Calculated properties

According to GGA-PBEsol, Al substituting for Rh at the asymmetric 52.2° grain boundary (3 -4 0)/(2 -11 10) (Σ75) in CsCl-type RhAl (lowest arrangement found, 6.01 antisite atoms per nm²) (remark: not checked against measurements) has an avg. segregation energy per anti-site atom (ref. substitutional site in bulk RhAl, negative = attractive) of -1.85 eV. At the HSE06 on r2SCAN+rVV10 geometries level, a t-Hf0.5Zr0.5O2 (112) slab in vacuum (P42/nmc, 8 cation layers) (indexed on a 3.6 × 3.6 × 5.2 Å cell, Hf and Zr in alternate planes, in-plane lattice relaxed, with areas as cut, bare) (remark: not checked against measurements; the film left that phase as it relaxed, and what it became depends on the search; the k-mesh can miss a band edge) shows an E_vac − E_VBM averaged over both surfaces of 6.62 eV, an electron affinity referenced to the mean vacuum level of the two surfaces of 1.46 eV and a theoretical Eg (counting any surface states) of 5.2 eV. According to PBE0-D3(BJ)//ωB97X-D3(BJ), the gas-phase dissociative electron attachment e⁻ + SiHMe(OEt) → SiMe(OEt) + H⁻ (remark: not checked against measurements) has a minimum energy thermochemically required for the reaction at 0 K of 1.76 eV. At the r2SCAN on HSE06 geometries level, a pair made of a N atom occupying an O lattice site and a N atom occupying an O lattice site in bixbyite indium oxide (Ia-3) (charge +3, spin 1/2, about C1 symmetry, nucleus: N with 1 N at 1.18 Å and 2 In at 2.40 to 2.45 Å, part of the defect and with the most spin) shows a ¹⁴N nuclear quadrupole coupling constant of 4.91 MHz and an atomic spin population (Voronoi partitioning) of 0.421 electrons. At the LAK on r2SCAN geometries level, an O atom (bonded to 3 Ga; 3.97 Å from the defect) at an O vacancy (charge +2; the missing O was bonded to 3 Ga; nearest metals Ga at 1.8 Å, Ga at 2.1 Å, Ga at 2.3 Å, In at 2.8 Å and Ga at 3.3 Å) in amorphous In-Ga-Zn oxide (In:Ga:Zn = 1:4:1) (remark: such values missed their lab check; a learned potential made the glass; includes a lasting rearrangement of the glass) shows a ¹⁷O quadrupolar coupling constant C_Q of 5.01 MHz. According to rev-vdW-DF2 with HSE06 band edges, a Mg atom occupying a Ge lattice site in cristobalite-like germanium diselenide (I-42d) (Δμi = 0 for all elements, relative to the elemental phases) (remark: not checked against measurements) has an energy of defect formation with the Fermi level at the gap centre of -0.49 eV and a most stable charge state with the Fermi level at midgap of -2 e. At the r²SCAN level, an ordered alloy formed by replacing 1 out of every 2 Ge atoms with Sn in Ge (germanium) (Fd-3m) (cell formula GeSn, SG F-43m, charge 0, tensile axis [111], other σij = 0) shows a dilatation at 1% applied strain in tension of 0.7 %, a dilatation at 2.5% applied strain in tension of 1.7 %, a dilatation at 5% applied strain in tension of 3.4 %, a dilatation at 7.5% applied strain in tension of 5.3 %, a dilatation at 10% applied strain in tension of 7.3 % and a dilatation at 12.5% applied strain in tension of 9.2 %. At the r2SCAN+rVV10//PBE0-D3(BJ) level, the gas-phase reaction Nb(CH3O)5 → Nb(CH3O)3(HCHO) + CH3OH (remark: the same calculation in ωB97M-V missed its lab check on main-group barriers; the saddle lies below the separated products) shows an enthalpy barrier at 298 K for one step of 162.9 kJ mol⁻¹. According to ωB97M-V/C-PCM//B3LYP-D4, the aqueous cleavage of the Al-O bond of [Al(OH)3-OSi(OH)3]⁻ (a cluster model of a silicate of Al) by OH⁻ (3 further explicit waters, etchant at 1 mol/L, hydrolysis) (remark: this method missed its lab check; the change with temperature is unreliable; continuum solvation is poor at so high a charge; the metal has fewer neighbors than in many solids, so may react far more easily than its film; the metal may hold too few waters; ωB97M-V's barriers on metals are below measured ones; forms with a further bridge, which can be much lower, were left out) has a per-bond log10 TST rate (rate in s⁻¹) for 1 M etchant at T = 80 °C of 4.9. According to transition-state theory on r2SCAN+rVV10, the etch step (*N)2(*NH)SiF + HF(g) → (*N)(*NH)SiF2 + *NH (HF breaking the Si-N back bond (to *N), with a neighbouring group of the surface as the proton's relay) on β-Si3N4(0001) surface with 6.0 NH2 and 6.0 NH groups per nm² (lateral cell area of 1.50 nm²) (remark: this method missed its lab check on barriers) has a log10 of the pseudo-first-order rate constant in s⁻¹ per free site, from the gas at 1 Torr and 250 °C of -10.8, a log10 of the pseudo-first-order rate constant in s⁻¹ per free site, from the gas at 1 Torr and 600 °C of -5.5, a log10 k (k in s⁻¹) at 25 °C, starting from the adsorbed state of -24.0, a log10 k (k in s⁻¹) at 250 °C, starting from the adsorbed state of -8.3 and a log10 k (k in s⁻¹) at 600 °C, starting from the adsorbed state of 0.0. According to transition-state theory on ωB97M(2)//PBE0-D3(BJ) with Lindemann falloff, the gas-phase reaction SiH3CH2CHCH2 → CH3CHCH2 + SiH2 (remark: the same calculation in ωB97M-V missed its lab check on main-group rates) has a log10(k/s⁻¹) at 300 °C and 100 Pa N2 of -13.3. According to ωB97M-V//ωB97X-D3(BJ), gaseous Ga(SH)3 (name: tris(sulfanyl)gallium) (remark: not checked against measurements) has an ionization energy without geometry relaxation of 9.95 eV, an adiabatic ionisation potential (AIP) of 9.43 eV, an EA_adiab of 1.04 eV and a vertical detachment energy (VDE) of the anion of 2.18 eV.